When the reaction SiHCl$_3$(g) + e⁻ → SiHCl$_2$⁻(g) + Cl(g) is calculated with PBE0-D3(BJ)//ωB97X-D3(BJ) (remark: not checked against measurements), the thermochemical threshold at 0 K is 2.39 eV.
We ran harmonic transition-state theory on optB88-vdW//rev-vdW-DF2 on H loss from cyclo[CH(O)CHCHCHCHCH]* to the surface, giving cyclo[CCHCH(O)CHCHCH]* + H*, on Mo(321) (remark: the same calculation in rev-vdW-DF2 missed its lab check on barriers) and found that its decadic logarithm of the forward rate coefficient in s⁻¹ at 200 °C is 1.3, its decadic logarithm of the forward rate coefficient in s⁻¹ at 300 °C is 3.4, its decadic logarithm of the forward rate coefficient in s⁻¹ at 400 °C is 4.8 and its log10 of the site-normalized backward rate constant in s⁻¹ at unit coverages, 300 °C is 2.2.
We ran PBEsol + transition-state theory with r2SCAN vibrations on Ru_Si-V_Si pair in RuSi (ruthenium monosilicide) in Pm$\bar{3}$m (remark: the same calculation in r2SCAN missed its lab check on diffusion in compounds) and found that its log10 of the defect diffusion coefficient in cm²/s at 300 °C is -18.8.
When the first transition state in the aqueous oxidation of the Ge-Ge bond of GeH2F-GeH3 (a cluster model of germanium) by H2O2 (3 further explicit waters, etchant at 1 mol/L, multistep oxidation; at this point: Ge-O forms and 2 H transfers) is calculated with ωB97M-V/SMD//B3LYP-D4, the Ge-Ge Wiberg bond order (bond to the leaving group) is 0.95, the partial charge on the central Ge from IAO population analysis is 0.70 e, the intrinsic atomic orbital (IAO) charge of the departing germanium is 0.24 e and the WBI of the forming Ge–O bond is 0.42.
We ran ωB97M-V/C-PCM//B3LYP-D4 on the breaking of the P–O linkage by the OH⁻ ion in water for phosphosilicate glass modeled as the PO(OH)$_2$-OSi(OH)$_3$ cluster (3 further explicit waters, etchant at 1 mol/L, an alternative to the lowest path found, dissociative path) (remark: this method missed its lab check; rough, as a constrained structure stands in for a saddle) and found that its Gibbs free energy barrier at 25 °C (largest rise from the reactants or any preceding minimum) is 138.0 kJ/mol.
We ran r²SCAN on an In atom (bonded to 6 O; 3.34 Å from the defect) at interstitial H (charge -1; as a hydroxyl; nearest metals In at 2.6 Å, In at 2.7 Å, In at 2.8 Å, In at 2.9 Å and In at 2.9 Å) in am-In$_2$O$_3$ (remark: not checked against measurements; a learned potential made the glass; it may ionize in a larger cell; metals trap two of the electrons, and in HSE06 such forms are almost never as stable as charge +1; includes a lasting rearrangement of the glass; without the cell's charged background, about 0.2 eV higher per unit of positive charge; with the core hole its sign may differ) and found that its In 1s XPS binding energy shift (initial-state approximation) referenced to the mean of all In sites in the defect-free film is -0.02 eV and its ΔE$_B$(In 1s, initial state) with respect to the same site in the defect-free cell is 0.09 eV.
When an isolated W adatom at a close-packed step of the W(110) surface is calculated with transition-state theory on PBEsol with r2SCAN+rVV10's prefactor (remark: the same calculation in r2SCAN+rVV10 missed its lab check on barriers), the jump rate per path over the step edge to the lower terrace at 25 °C is 2.6e-26 s⁻¹, the jump rate per path over the step edge to the lower terrace at 100 °C is 1.2e-18 s⁻¹, the jump rate per path over the step edge to the lower terrace at 250 °C is 6.3e-10 s⁻¹ and the jump rate per path over the step edge to the lower terrace at 400 °C is 4.4e-05 s⁻¹.
When an added B atom in a-TiN (atom relaxed after insertion at the largest voids, unweighted mean over sites) is calculated with PBEsol on r2SCAN geometries (remark: not checked against measurements; a learned potential made the glass), the E$_{sol}$ (ref. bulk B) is 0.27 eV.
We ran r2SCAN ΔSCF on interstitial Cu in cubic gallium arsenide (charge +1, atom: Cu with 4 As at 2.50 to 2.51 Å and 6 Ga at 2.87 to 2.89 Å, part of the defect) (remark: such values missed their lab check, which had only other elements; one k-point can split like atoms by about 0.3 eV) and found that its ΔE$_B$(Cu 2p) relative to Cu_Ga (q = -2) is 1.71 eV, its initial-state Cu 2p binding-energy shift with respect to the Cu_Ga defect with charge -2 is 1.17 eV and its final-state contribution to the Cu 2p core-level shift relative to Cu on the Ga site in charge state -2 is 0.54 eV.
We ran DD-RSH-CAM on a Cu dopant on a Mg site in magnesium aluminate spinel in Fd$\bar{3}$m and found that its Cu–O nearest-neighbour bond length for charge -1 is 2.04 angstrom and its Cu off-site displacement, q = -1 is 0.01 angstrom.
When an O atom (bonded to 1 In and 3 Ga; 2.76 Å from the defect) at an O vacancy holding one H (charge +1; as H on metal; the missing O was bonded to 3 In and 1 Zn; nearest metals In at 2.1 Å, In at 2.1 Å, In at 2.5 Å, Zn at 2.7 Å and Ga at 3.1 Å) in amorphous InGaZnO$_4$ cooled from the melt at 3 K/ps is calculated with HSE06 on r2SCAN geometries (remark: such values missed their lab check; a learned potential made the glass), the C_Q(¹⁷O) is 2.73 MHz.
We ran HISS + transition-state theory with a kT/h prefactor on the oxygen vacancy (V_O) close to the interface of ZnO(11$\bar{2}$0) with amorphous Al$_2$O$_3$ (0.5 Å into the amorphous Al2O3 from interface 1, total charge +2, reaction: H in the O vacancy + H on a nearby anion → the vacancy + H2) (remark: one path at one site in one model; not checked against measurements) and found that its lg(k$_f$/s⁻¹), ZPE-corrected, at 125 °C is 3.4 and its lg(k$_f$/s⁻¹), ZPE-corrected, at 400 °C is 7.5.